Computed values

* ScNiZn11 [C2/m]: r²SCAN ħω_p (intraband, unscreened) 5.09 eV, lowest unscreened intraband plasma energy over electric-field directions 4.85 eV, energy of the lowest plasmon mode 12.69 eV, −ε′/ε″ (633 nm) 0.06, percentage of solar radiation absorbed by an opaque slab 34 %, visible light transmittance of a 10 nm film 20 %